Crystal & Symmetry & Case & Functional & Remark & Surface formation energy [J/m²] \\
\hline
tetragonal CaRhAl$_{4}$Si$_{2}$ & P4/mmm & (103) surface & DFT (r2SCAN) & - & 1.11 \\
TiP-type ZrAs & - & (10$\bar{1}$0) surface & DFT (r2SCAN) & - & 1.17 \\
Dy2CdTe4 & Fd-3m & (311) surface & r2SCAN+rVV10 & - & 0.61 \\
Ag2CdSiTe3S & Cm & (11-2) surface & r2SCAN+rVV10 & - & 0.42 \\
monoclinic Cu$_{2}$HgGeSe$_{3}$S & Cm & (111) surface & DFT (r2SCAN) & - & 0.40 \\
tetragonal Zn$_{2}$GeSe$_{4}$ & I$\bar{4}$ & (101) surface & DFT (r2SCAN) & may be polar & 0.62 \\
RbCOF3 & P21/c & (10-2) surface & r2SCAN+rVV10 & - & 0.20 \\
CaLaZn10 & Pmmm & (010) surface & DFT (r2SCAN) & - & 1.17 \\